Computed values

Task: estimate the TASK result for a near-interface V_O–N defect in an a-HfO2/ML WS2 stack (1.1 Å from interface 1 on the amorphous HfO2 side) (remark: one site in one model; a metastable level in HSE06; the defect moves or rebonds away from this site; the same calculation in HSE06 missed its lab check).
Answer: ε(+3/+2) − E_VBM (monolayer WS2) 0.07 eV